DFT results

We ran DFT-r2SCAN on Fe4Ni15Cu (P4/mmm, tetragonal) and found that its ΔEf is -0.1 eV per atom. We ran DFT-r2SCAN on MgPa2S5 (Pbam, orthorhombic) and found that its ΔEf is -1.8 eV per atom.